Compound  Space group  Functional  Result  experiment
Zr3TlS  Pm-3m  r2SCAN  density 7.54 g/cm³; energy above competing phases 343 meV/atom; cohesive energy 4.94 eV/atom; states at Fermi level 1.06 per eV per atom  -
SmMoO₄F  P2₁/c, #14  r2SCAN  density 5.30 g/cm³; energy above competing phases 1 meV/atom  -
La₂NiO₄  P4₂/ncm, #138  r2SCAN+U  density 6.95 g/cm³; energy above competing phases 10 meV/atom  La2NiO4 (Fmmm): density 7.02 g/cm³ (powder, 298 K, from literature cell parameters, X-ray density)
Mg₂CdSe₃  Cc, #9  r2SCAN  density 4.08 g/cm³; energy above competing phases 4 meV/atom; cohesive energy 3.25 eV/atom  -